{"formula": "triclinic phosphoryl nitride", "sg": "P1, triclinic", "xc": "r²SCAN", "volume [Å³ per atom]": 11.4}
{"formula": "LuInGa2O6", "sg": "Pna21", "xc": "r²SCAN, averaged at 300 K", "mean hole mass [mₑ]": 10.18}
{"formula": "CsPdH", "sg": "Cmcm", "xc": "r²SCAN", "computed band gap [eV]": 1.38}
{"formula": "LiAsH2", "sg": "C2", "xc": "DD-r²SCANH with spin-orbit coupling", "computed band gap [eV]": 3.68}